Calculated properties

## pseudomorphic Si₀.₅Ge₀.₅/Si(001), Ge atom (bonded to 3 Si at 2.41 to 2.65 Å and 1 Ge at 2.45 Å; 2.1 Å from the defect's centre; 0.9 Å into the Si0.5Ge0.5 from the interface) at a Ge vacancy (charge -2; 2.1 Å into the Si0.5Ge0.5 from the interface) in a stack
PBEsol ΔSCF on HSE06 geometries results
remark: atoms' shifts narrowly missed their lab check; one small model of the interface
Ge 2p BE shift vs. the same atom without the defect: -0.76 eV
Ge 2p binding-energy shift excluding final-state screening, vs. the same atom with no defect: -0.67 eV
final-state component of the Ge 2p CLS vs. the same atom in the defect-free cell: -0.09 eV

## Ge(001)–GeO₂ interface, Ge atom (bonded to 3 O at 1.75 to 1.76 Å and 1 Ge at 2.47 Å; 1.4 Å from the defect's centre; 1.0 Å into the amorphous GeO2 from the interface) at an O vacancy (charge 0; 0.1 Å into the amorphous GeO2 from the interface) in a stack
HSE06 ΔSCF results
remark: atoms' shifts narrowly missed their lab check; one small model of the interface; includes this model's interface dipole
Ge 2p BE shift (zero at the mean line inside defect-free Ge): 1.35 eV

## diamond-cubic Ge (Fd-3m), In on Ge's site next to Si on Ge's site, at the measured lattice, charge -1, atom: Ge with 3 Ge at 2.43 Å and 1 In at 2.56 Å, 2.6 Å from the defect
HSE06 ΔSCF on r2SCAN geometries results
remark: such values missed their lab check; one k-point can split like atoms by about 0.3 eV
Ge 2p core-level binding energy shift from the defect-free crystal: -0.62 eV

## SiO₂/relaxed Si₀.₂₅Ge₀.₇₅(001), Ge atom (bonded to 1 Si at 2.50 Å and 2 Ge at 2.54 to 2.56 Å; 0.0 Å from the defect's centre; 0.1 Å into the Si0.25Ge0.75 from the interface) at a Ge dangling bond (backed by two Ge and one Si) (charge -1; 0.1 Å into the Si0.25Ge0.75 from the interface) in a stack
HSE06 ΔSCF results
remark: atoms' shifts narrowly missed their lab check; one small model of the interface; the alloy is an ordered stand-in
Ge 2p BE shift vs. the same atom without the defect: -1.38 eV

## baddeleyite (ZrO₂), (Ge_Zr–Hf_Zr) defect complex, charge 0, atom: Ge with 6 O at 1.86 to 2.19 Å, part of the defect
r2SCAN ΔSCF results
remark: such values missed their lab check
Ge 2p core-level shift with respect to Ge_Zr in the 0 charge state: 0.01 eV
initial-state component of the Ge 2p XPS chemical shift, referenced to germanium substituting for zirconium in the 0 charge state: 0.01 eV
final-state relaxation contribution to the Ge 2p BE shift (reference: Ge on the Zr sublattice at charge 0): 0.00 eV

## rutile GeO2 (P42/mnm), Sc on Ge's site, charge -1, atom: Ge with 6 O at 1.84 to 1.93 Å, 2.9 Å from the defect
HSE06 ΔSCF on r2SCAN geometries results
remark: such values missed their lab check
Ge 2p core-level binding energy shift from the defect-free crystal: -0.51 eV

## β-Si3N4 (P63/m), Ge on Si's site next to Ti on Si's site, charge 0, atom: Ge with 4 N at 1.82 to 1.83 Å, part of the defect
HSE06 ΔSCF on r2SCAN geometries results
remark: such values missed their lab check
Ge 2p core-level shift with respect to Ge_Si in the 0 charge state: -0.05 eV

## SiO₂/Si₀.₇₅Ge₀.₂₅(001) strained to Si, Ge atom (bonded to 3 Si at 2.39 to 2.72 Å and 1 Ge at 2.43 Å; 2.1 Å from the defect's centre; 7.7 Å into the Si0.75Ge0.25 from the other interface) at a Si vacancy (charge -2; 8.9 Å into the Si0.75Ge0.25 from the interface) in a stack
r2SCAN ΔSCF on HSE06 geometries results
remark: atoms' shifts narrowly missed their lab check; one small model of the interface; the alloy is an ordered stand-in
Ge 2p core-level shift relative to the mean binding energy inside defect-free Si₀.₇₅Ge₀.₂₅: -0.99 eV

## GaN, (Ge_Ga–Zn_Ga) defect complex, charge 0, atom: Ge with 4 N at 1.85 to 1.89 Å, part of the defect
PBEsol ΔSCF on r2SCAN geometries results
remark: such values missed their lab check
Ge 2p core-level shift with respect to Ge_Ga in the +1 charge state: -0.49 eV